amorphous HfO2 with 6.7 OH per nm², reaction Ge2H6 → GeH2(GeH3)* + H*, 1.19 nm² cell by optB88-vdW//r2SCAN+rVV10 (remark: not checked against measurements; one patch of a glass that a learned potential made; other bonds change too; the product is barely a minimum) → E(adsorbed products) − E(separated reactants) 0.77 eV